Computed values

Calculations on calcium silver germanide (CaAgGe) (P6$_3$/mmc) with rev-vdW-DF2 (remark: doubtful: it includes the strain energy of another functional's geometry) yield a formation energy of -0.44 eV per atom.
With DFT-PBEsol, we obtain for potassium lutetium oxide (KLuO$_2$) (P6$_3$/mmc) a formation energy of -2.84 eV per atom.